Calculated properties

Formula & Space group & System & Theory & Remark & Result & observed \\
\hline
GdLu$_{3}$S$_{6}$ & P2$_{1}$/m, no. 11 & - & HSE06 hybrid DFT & - & calculated E$_{g}$ (direct) 1.77 eV & - \\
HfTi3N4 & Cmmm & - & DFT (PBEsol) & - & volume 9.9 A^3/atom & - \\
SrMn$_{2}$F$_{6}$ & P$\bar{3}$1m, no. 162 & - & r²SCAN+U & - & mass density 3.76 g/cc; energy above the convex hull of competing phases 37 meV/atom & - \\
Mn3Si & I4mm & - & r2SCAN meta-GGA & - & mass density 6.36 g/cc; crystal binding energy relative to isolated atoms 3.81 eV per atom; density of states at the Fermi energy 0.609 per eV per atom & Mn3Si (β): density 6.6 g/cm³ (high-temperature form) \\
LiMg$_{6}$GaO$_{8}$ & P4/mmm, no. 123 & - & r2SCAN meta-GGA & - & formation energy of the most stable exchange antisite pair -1.17 eV & - \\
TlGaSe$_{2}$ & I4/mcm, no. 140 & - & r²SCAN+rVV10 & - & calculated energy band gap 0.74 eV & TlGaSe2 (monoclinic, C2/c): band gap 1.95 eV (indirect) \\
(01$\bar{1}$2) CoNi$_{8}$ surface & P$\bar{3}$m1, no. 164 & - & r2SCAN meta-GGA & - & surface formation energy 2.29 J/m^2 & - \\
Ni$_{7}$RhSi$_{16}$ & Fm$\bar{3}$m, no. 225 & - & r2SCAN meta-GGA & - & shear modulus G 57 GPa; Young modulus 153 GPa & - \\
(112) Cu$_{2}$MgGeTe$_{4}$ surface & I$\bar{4}$2m, no. 121 & - & r2SCAN meta-GGA & may be polar & surface formation energy 0.40 J/m^2 & - \\
Pr3RuSi3 & C2/m & - & r2SCAN meta-GGA & - & volume 22.9 A^3/atom & - \\
VFe$_{6}$Ge & P4/mmm, no. 123 & - & r2SCAN meta-GGA & - & net magnetization 1.58 μB/atom & - \\
(40$\bar{1}$) V$_{3}$W$_{4}$Mo$_{4}$ surface & C2/m, no. 12 & - & r2SCAN meta-GGA & - & surface formation energy 3.46 J/m^2 & - \\
ZnTc2O8 & P-3m1 & (0001) surface & HSE06, as a correction to r²SCAN+rVV10 & - & HSE06 ionization potential 9.84 eV; HSE06 electron affinity 5.26 eV & - \\
(311) PaTiTc$_{2}$ surface & Fm$\bar{3}$m, no. 225 & - & r2SCAN meta-GGA & - & electron work function 3.23 eV & - \\
Ti$_{2}$CN & R$\bar{3}$m, no. 166 & dilute solid solution of chromium & DFT (PBEsol) & - & heat of solution of chromium on the titanium sublattice 0.63 eV; ΔH$_{sol}$(Cr on Ti site) at saturation 0.98 eV; volume change per Cr atom substituting for Ti -2.6 Å^3 & - \\
(201) Hf$_{2}$Mo$_{2}$C$_{3}$ surface & C2/m, no. 12 & - & r2SCAN meta-GGA & - & surface formation energy 2.34 J/m^2 & - \\
(0001) BaCu$_{2}$Ga surface & R$\bar{3}$m, no. 166 & - & RPBE & relaxed again to a volume 9% larger than its try's & RPBE ΔE$_{ads}$(*N) -0.15 eV & - \\
Nd4Zr3TiO14 & R-3m & - & r2SCAN meta-GGA & - & bulk elastic modulus 181 GPa & - \\
Sc$_{3}$Ni$_{2}$ & P4/mbm, no. 127 & - & r2SCAN meta-GGA & - & volume 17.8 A^3/atom & - \\
NiAs-type PtSn & P63/mmc & (10-10) surface & r2SCAN meta-GGA & - & surface formation energy 1.03 J/m^2 & - \\
Sc$_{2}$GeTe$_{4}$ & C2/m, no. 12 & - & the study of doping limits (r²SCAN+rVV10, against HSE06's band edges) & - & p-type doping limit above the VBM 0.58 eV; n-type doping limit below the conduction band minimum 0.94 eV; larger of the n-type and p-type doping limits 0.94 eV & - \\
K$_{2}$CaBr$_{4}$ & Pbam, no. 55 & - & HSE06 hybrid DFT & - & calculated energy band gap 5.59 eV & - \\
Ca$_{12}$Fe$_{8}$Zr$_{7}$Si$_{5}$O$_{48}$ & P$\bar{1}$, no. 2 & - & r²SCAN+U & - & mass density 4.16 g/cc & - \\
(112) Sn$_{3}$Ge surface & P$\bar{4}$m2, no. 115 & - & r²SCAN+rVV10 & - & electron work function 4.54 eV & - \\
Ti$_{2}$Si$_{2}$O$_{7}$ & C2/m, no. 12 & - & r²SCAN (on a learned potential's structures, which DFT didn't relax again where its forces were small, with any size correction from that potential's own relaxations) & - & diffusion barrier of interstitial copper along the most favourable path 0.726 eV & - \\
LiFeGeO4 & R3 & - & HSE06 hybrid DFT & - & volume 12.8 A^3/atom & - \\
W5Si3-type Cr$_{5}$Si$_{3}$ & - & - & r2SCAN meta-GGA & - & enthalpy of formation -0.19 eV per atom & formation enthalpy -280 kJ/mol, or -0.363 eV/atom (298 K) \\
ZnGeSbAs & Cc, no. 9 & - & r²SCAN+rVV10 & - & shear modulus G 37 GPa; Young modulus 94 GPa & - \\
NiIn$_{3}$ & P4$_{2}$/mnm, no. 136 & - & r²SCAN+rVV10 & - & mass density 8.07 g/cc; energy above the convex hull of competing phases 60 meV/atom; crystal binding energy relative to isolated atoms 3.31 eV per atom; density of states at the Fermi energy 0.42 per eV per atom & - \\
(100) TaSe$_{3}$ surface & P2$_{1}$/m, no. 11 & - & r²SCAN+rVV10 & - & electron work function 5.60 eV & - \\
Ba2Co(PO4)2 & P21/c & - & r²SCAN+U & - & net magnetization 0.00 μB/atom & - \\
Zr3Ga3Al & C2/m & (100) surface & r2SCAN meta-GGA & - & electron work function 3.79 eV & - \\